formula & case & method & remark & bond cleavage energy at 0 K [eV] \\
\hline
gas-phase dissociation BCl(NMe2) → B(NMe2) + Cl & - & CCSD(T)//ωB97X-D3(BJ) & not checked against measurements & 3.64 \\
gas-phase dissociation PtCp(OH) → PtCp + OH & - & PBE0-D3(BJ)//ωB97X-D3(BJ) & not checked against measurements & 3.69 \\
gas-phase dissociation Hf(NMe2)2(OH) → Hf(NMe2)(OH) + NMe2 & - & PBE0-D3(BJ)//ωB97X-D3(BJ) & not checked against measurements & 3.77 \\
the gas-phase dissociation Ru(allyl)I(CO)3 → RuI(CO)3 + allyl & - & B2GP-PLYP-D3(BJ)//ωB97X-D3(BJ) & not checked against measurements & 2.87 \\
the gas-phase dissociation MgCl(NH2) → MgCl + NH2 & - & B2GP-PLYP-D3(BJ)//ωB97X-D3(BJ) & not checked against measurements & 3.48 \\
unimolecular decomposition of HN$_{3}$(g) to N$_{2}$H(g) and N(g) & parent molecule: hydrazoic acid & CCSD(T)//ωB97X-D3(BJ) & not checked against measurements & 4.27 \\
the gas-phase dissociation [InF3]2 → InF3 + InF3 & - & ωB97M-V//ωB97X-D3(BJ) & not checked against measurements & 2.08 \\
P(SiH$_{3}$)(g) dissociating to P(g) and SiH$_{3}$(g) & - & r2SCAN-D4//ωB97X-D3(BJ) & not checked against measurements & 2.62 \\
gas-phase dissociation MoOCl(NEt2) → MoCl(NEt2) + O & - & PBE0-D3(BJ)//ωB97X-D3(BJ) & not checked against measurements; a ground state's spin is unsure & 6.31 \\
the gas-phase dissociation MoMe(CO) → MoMe + CO & - & ωB97M-V//ωB97X-D3(BJ) & not checked against measurements & 0.92 \\
unimolecular decomposition of BHCl$_{2}$(g) to BCl$_{2}$(g) and H(g) & - & CCSD(T)//ωB97X-D3(BJ) & not checked against measurements & 4.46 \\
gas-phase dissociation BH3(OMe2) → BH3 + Me2O & - & B2GP-PLYP-D3(BJ)//ωB97X-D3(BJ) & not checked against measurements & 0.73 \\
gas-phase dissociation Mg(OH)(OMe) → Mg(OMe) + OH & - & ωB97M-V//ωB97X-D3(BJ) & not checked against measurements & 4.68 \\
the gas-phase dissociation C2F5Br → CF3CFBr + F & parent molecule: bromopentafluoroethane & B2GP-PLYP-D3(BJ)//ωB97X-D3(BJ) & not checked against measurements & 4.83 \\
gas-phase dissociation IrCp(cod) → Ir(cod) + Cp & cod: 1,5-cyclooctadiene & B2GP-PLYP-D3(BJ)//ωB97X-D3(BJ) & not checked against measurements & 5.22 \\
gas-phase dissociation GaMe(PH3) → Ga(PH3) + CH3 & - & B2GP-PLYP-D3(BJ)//ωB97X-D3(BJ) & not checked against measurements & 2.53 \\
gas-phase dissociation nBuNH2 → NH2CH2CH2 + C2H5 & parent molecule: butylamine & CCSD(T)//ωB97X-D3(BJ) & not checked against measurements & 3.74 \\
the gas-phase dissociation Ru(MeCp)(NH2) → Ru(MeCp) + NH2 & - & r2SCAN-D4//ωB97X-D3(BJ) & not checked against measurements & 4.01 \\
the gas-phase dissociation ZrCl3(StBu) → ZrCl2(StBu) + Cl & - & r2SCAN-D4//ωB97X-D3(BJ) & not checked against measurements & 5.08 \\
gas-phase dissociation PdMe → Pd + CH3 & - & CCSD(T)//ωB97X-D3(BJ) & not checked against measurements & 1.90 \\
gas-phase dissociation AlCl3(thf) → AlCl2(thf) + Cl & thf: tetrahydrofuran & ωB97M-V//ωB97X-D3(BJ) & not checked against measurements & 5.50 \\
gas-phase dissociation PCl2(NHMe) → PCl2 + NHMe & - & PBE0-D3(BJ)//ωB97X-D3(BJ) & not checked against measurements & 3.18 \\
loss of SH from V(SH)$_{4}$ to give V(SH)$_{3}$ in the gas phase & - & ωB97M-V//ωB97X-D3(BJ) & not checked against measurements; unsure, as CCSD(T) disagrees & 2.36 \\
gas-phase dissociation HfCl4(PMe3) → HfCl3(PMe3) + Cl & - & r2SCAN-D4//ωB97X-D3(BJ) & not checked against measurements & 5.06 \\
the gas-phase dissociation BOF → BO + F & - & B2GP-PLYP-D3(BJ)//ωB97X-D3(BJ) & not checked against measurements & 6.86 \\
reaction WCl(g) → W(g) + Cl(g) & - & r2SCAN-D4//ωB97X-D3(BJ) & not checked against measurements; a ground state's spin is unsure & 4.24 \\
gas-phase dissociation AsH2(NMe2) → AsH(NMe2) + H & - & ωB97M-V//ωB97X-D3(BJ) & not checked against measurements & 2.84 \\
gas-phase dissociation SnCl2(NHMe2) → SnCl2 + HNMe2 & - & ωB97M-V//ωB97X-D3(BJ) & not checked against measurements & 1.16 \\
the gas-phase dissociation SnCl3(NHMe) → SnCl3 + NHMe & - & PBE0-D3(BJ)//ωB97X-D3(BJ) & not checked against measurements & 2.57 \\
the gas-phase dissociation PdCp(OH) → Pd(OH) + Cp & - & PBE0-D3(BJ)//ωB97X-D3(BJ) & not checked against measurements; a ground state's spin is unsure & 2.27 \\
the gas-phase dissociation HfF(NMe2)2 → HfF(NMe2) + NMe2 & - & r2SCAN-D4//ωB97X-D3(BJ) & not checked against measurements & 4.09 \\
loss of CO from PtBr$_{2}$(CO) to give PtBr$_{2}$ in the gas phase & - & CCSD(T)//ωB97X-D3(BJ) & not checked against measurements & 1.61 \\